crystal  symmetry  functional  remark  energy relative to the composition-weighted average of Sn2Se3 and Sn2S3 in their R-3m forms [meV atom⁻¹]
S3Se3Sn4  P2/m  HSE12s  doubtful: it includes the strain energy of another functional's geometry  8.015